First-principles data

Compound & Case & Method & Remark & Result \\
\hline
6-layer stack of H-MoTe2 in AbA BcB AbA BcB AbA BcB stacking & sites labeled bottom to top, uppercase for anions and lowercase for cations & rev-vdW-DF2 & not checked against measurements & energy of the valence band top measured from the vacuum level above -5.016 eV; CBM vs. vacuum (top surface) -4.207 eV \\
isolated neutral Cu–Xe atom pair & energies in the center-of-mass system, collision at zero impact parameter, lowest state found & scalar-relativistic CCSD(T) & not checked against measurements & minimum interatomic separation R$_{min}$ in a collision at 1 eV 2.144 Å; minimum interatomic separation R$_{min}$ in a collision at 3 eV 1.909 Å; minimum interatomic separation R$_{min}$ in a collision at 10 eV 1.641 Å; minimum interatomic separation R$_{min}$ in a collision at 30 eV 1.385 Å; minimum interatomic separation R$_{min}$ in a collision at 100 eV 1.108 Å \\